formula, system, method, shortest bond length between an O atom of the adsorbate and an Sn atom of the surface [Å], "closest H···F hydrogen-bonding contact, adsorbate O-H as donor [Å]", largest-magnitude change in O-H bond length on adsorption (signed) [Å]
"OH adsorbed on fluorinated rutile SnO2(110), with 4.7 terminal F and 4.7 bridging F per nm²", "coverage 0.78 per nm², intact", r²SCAN+rVV10, 2.32, 1.76, 0.025